Calculated properties

At the HSE06 on r²SCAN geometries level, an O atom (bonded to 1 In, 1 Ga and 1 Zn; 3.73 Å from the defect) at interstitial H (charge +1; as a hydroxyl; nearest metals Zn at 2.3 Å, Ga at 2.5 Å, In at 2.6 Å, Zn at 2.8 Å and In at 2.9 Å) in low-density amorphous structure of InGaZnO4 at 5.53 grams per cubic centimetre (remark: such values missed their lab check; a learned potential made the glass) shows a quadrupole coupling C_Q of ¹⁷O of 5.51 MHz. At the r²SCAN with semicore states level, an O atom (bonded to 2 In and 1 Ga at 1.81 to 2.20 Å) in amorphous indium gallium zinc oxide with an atomic ratio of In:Ga:Zn = 2:2:1 (quenched structure 8, no defects) (remark: such values missed their lab check; a learned potential made the glass) shows a quadrupole coupling C_Q of ¹⁷O of 6.41 MHz. At the LAK on r²SCAN geometries level, an O atom (bonded to 1 In, 1 Ga and 1 Zn; 3.59 Å from the defect) at interstitial H (charge -1; as a hydroxyl; nearest metals Zn at 2.5 Å, Ga at 2.5 Å, In at 2.6 Å, Zn at 2.6 Å and Zn at 2.9 Å) in amorphous indium gallium zinc oxide with an atomic ratio of In:Ga:Zn = 1:3:6 (remark: such values missed their lab check; a learned potential made the glass; metals trap two of the electrons, and in HSE06 such forms are almost never as stable as charge +1; includes a lasting rearrangement of the glass) shows a quadrupole coupling C_Q of ¹⁷O of 3.81 MHz. At the r2SCAN level, an O atom (bonded to 2 Ga and 1 Zn; 3.49 Å from the defect) at interstitial H (charge +1; as a hydroxyl; nearest metals Zn at 2.3 Å, Zn at 2.4 Å, Ga at 2.5 Å, In at 2.9 Å and In at 2.9 Å) in amorphous indium gallium zinc oxide with an atomic ratio of In:Ga:Zn = 2:1:3 (remark: such values missed their lab check; a learned potential made the glass) shows a quadrupole coupling C_Q of ¹⁷O of 3.82 MHz and a field-gradient asymmetry η of 0.69. According to HSE06 on r²SCAN geometries, an O atom (bonded to 2 In and 2 Zn at 1.98 to 2.46 Å) in amorphous indium gallium zinc oxide with an atomic ratio of In:Ga:Zn = 3:1:1 (quenched structure 1, no defects) (remark: such values missed their lab check; a learned potential made the glass) has a quadrupole coupling C_Q of ¹⁷O of -3.30 MHz. According to LAK on r²SCAN geometries, an O atom (bonded to 3 In and 1 Zn; 2.64 Å from the defect) at interstitial H (charge -1; as H on metal; nearest metals In at 1.8 Å, Ga at 2.4 Å, In at 2.6 Å, In at 3.2 Å and Zn at 3.4 Å) in amorphous indium gallium zinc oxide with an atomic ratio of In:Ga:Zn = 2:1:1 (remark: such values missed their lab check; a learned potential made the glass; usually not the lowest form at this charge; includes a lasting rearrangement of the glass) has a quadrupole coupling C_Q of ¹⁷O of -2.13 MHz. According to HSE06 on r²SCAN geometries, an O atom (bonded to 3 In; to 4 In without the defect; 3.72 Å from the defect) at an O vacancy (charge +2; the missing O was bonded to 4 In; nearest metals In at 2.5 Å, In at 2.6 Å, In at 2.6 Å, In at 2.8 Å and In at 3.3 Å) in amorphous In2O3 (remark: such values missed their lab check; a learned potential made the glass) has a quadrupole coupling C_Q of ¹⁷O of 5.52 MHz. According to LAK on r²SCAN geometries, an O atom (bonded to 1 Ga and 2 Zn; 2.43 Å from the defect) at an O vacancy holding one H (charge -1; as H on metal; the missing O was bonded to 1 In, 1 Ga and 2 Zn; nearest metals Zn at 1.9 Å, Ga at 1.9 Å, In at 2.2 Å, Zn at 2.3 Å and Zn at 3.4 Å) in amorphous indium gallium zinc oxide with an atomic ratio of In:Ga:Zn = 5:1:6 (remark: such values missed their lab check; a learned potential made the glass; it may ionize in a larger cell; metals trap two of the electrons, and in HSE06 such forms are almost never as stable as charge +1) has a quadrupole coupling C_Q of ¹⁷O of 3.65 MHz. According to r2SCAN, an O atom (bonded to 2 In and 3 Zn at 1.95 to 2.50 Å) in a-In-Zn-O (cation ratio In:Zn = 1:1) (quenched structure 4, no defects) (remark: such values missed their lab check; a learned potential made the glass) has a quadrupole coupling C_Q of ¹⁷O of 3.04 MHz and a field-gradient asymmetry η of 0.81. According to r2SCAN, an O atom (bonded to 1 In and 2 Ga; 3.88 Å from the defect) at an O vacancy holding one H (charge +1; as H on metal; the missing O was bonded to 1 In and 2 Ga; nearest metals Ga at 1.8 Å, In at 2.2 Å, Ga at 2.9 Å, Ga at 3.4 Å and Ga at 3.6 Å) in amorphous indium gallium zinc oxide with an atomic ratio of In:Ga:Zn = 2:3:1 (remark: such values missed their lab check; a learned potential made the glass; includes a lasting rearrangement of the glass) has a quadrupole coupling C_Q of ¹⁷O of 4.91 MHz and a field-gradient asymmetry η of 0.76. According to HSE06 on r²SCAN geometries, an O atom (neighbours Ga at 1.81 Å (which has 3 O), Ga at 1.90 Å (4 O), Zn at 2.09 Å (4 O); 2.7 Å from the defect) at an O vacancy (charge +2; the missing O was bonded to 2 Ga and 1 Zn; nearest metals Ga at 2.3 Å, Zn at 2.7 Å, Ga at 3.2 Å, Ga at 3.4 Å and Zn at 3.5 Å) in amorphous indium gallium zinc oxide with an atomic ratio of In:Ga:Zn = 1:3:2 (remark: such values missed their lab check; a learned potential made the glass) has a quadrupole coupling C_Q of ¹⁷O of 4.54 MHz and a field-gradient asymmetry η of 0.62. At the r²SCAN with semicore states level, an O atom (bonded to 1 In and 2 Ga at 1.82 to 2.25 Å) in amorphous In-Ga oxide (In:Ga = 3:1) (defect-free, quenched sample 2) (remark: such values missed their lab check; a learned potential made the glass) shows a quadrupole coupling C_Q of ¹⁷O of 5.28 MHz. According to LAK on r²SCAN geometries, an O atom (bonded to 2 In and 2 Zn; to 2 In and 1 Zn without the defect; 3.87 Å from the defect) at interstitial H (charge -1; as a hydroxyl; nearest metals Ga at 2.5 Å, Zn at 2.7 Å, In at 2.7 Å, Zn at 3.1 Å and In at 3.2 Å) in amorphous indium gallium zinc oxide with an atomic ratio of In:Ga:Zn = 4:1:1 (remark: such values missed their lab check; a learned potential made the glass; it may ionize in a larger cell; metals trap two of the electrons, and in HSE06 such forms are almost never as stable as charge +1) has a quadrupole coupling C_Q of ¹⁷O of 2.52 MHz. At the r2SCAN level, an O atom (bonded to 4 Zn; 3.78 Å from the defect) at interstitial H (charge -1; as H on metal; nearest metals Zn at 1.7 Å, Zn at 1.7 Å, Zn at 1.8 Å, Zn at 2.8 Å and In at 3.2 Å) in amorphous In-Zn oxide (In:Zn = 1:2) (remark: such values missed their lab check; a learned potential made the glass; it may ionize in a larger cell; usually not the lowest form at this charge) shows a quadrupole coupling C_Q of ¹⁷O of -1.05 MHz and a field-gradient asymmetry η of 0.12. At the HSE06 on r²SCAN geometries level, an O atom (bonded to 2 Ga and 1 Zn at 1.86 to 1.92 Å) in a-Ga-Zn-O (cation ratio Ga:Zn = 5:1) (quenched structure 2, no defects) (remark: such values missed their lab check; a learned potential made the glass) shows a quadrupole coupling C_Q of ¹⁷O of 5.06 MHz. At the r2SCAN level, an O atom (bonded to 2 In, 1 Ga and 1 Zn; 3.57 Å from the defect) at interstitial H (charge -1; as a hydroxyl; nearest metals In at 2.4 Å, In at 2.5 Å, Ga at 2.9 Å, Ga at 2.9 Å and In at 3.1 Å) in amorphous indium gallium zinc oxide with an atomic ratio of In:Ga:Zn = 4:2:3 (remark: such values missed their lab check; a learned potential made the glass; it may ionize in a larger cell; metals trap two of the electrons, and in HSE06 such forms are almost never as stable as charge +1; includes a lasting rearrangement of the glass) shows a quadrupole coupling C_Q of ¹⁷O of 3.30 MHz and a field-gradient asymmetry η of 0.75. At the HSE06 on r²SCAN geometries level, an O atom (bonded to 1 In and 2 Ga; 3.01 Å from the defect) at interstitial H (charge -1; as H on metal; nearest metals Ga at 1.5 Å, Ga at 2.1 Å, In at 2.8 Å, Ga at 2.8 Å and In at 2.9 Å) in amorphous In-Ga oxide (In:Ga = 1:2) (remark: such values missed their lab check; a learned potential made the glass; usually not the lowest form at this charge) shows a quadrupole coupling C_Q of ¹⁷O of 5.44 MHz. At the r2SCAN level, an O atom (bonded to 4 In; 2.68 Å from the defect) at an O vacancy (charge +2; the missing O was bonded to 4 In; nearest metals In at 2.3 Å, In at 2.4 Å, In at 2.4 Å, In at 2.8 Å and In at 3.4 Å) in amorphous indium gallium zinc oxide with an atomic ratio of In:Ga:Zn = 10:1:1 (remark: such values missed their lab check; a learned potential made the glass; the sign means little, as η is near 1) shows a quadrupole coupling C_Q of ¹⁷O of -2.17 MHz and a field-gradient asymmetry η of 0.97. According to r2SCAN, an O atom (bonded to 2 In and 2 Zn; 3.67 Å from the defect) at interstitial H (charge -1; as H on metal; nearest metals Zn at 1.6 Å, In at 2.1 Å, In at 3.1 Å, In at 3.6 Å and Zn at 3.6 Å) in a-In-Zn-O (cation ratio In:Zn = 2:1) (remark: such values missed their lab check; a learned potential made the glass; usually not the lowest form at this charge) has a quadrupole coupling C_Q of ¹⁷O of 2.69 MHz and a field-gradient asymmetry η of 0.66.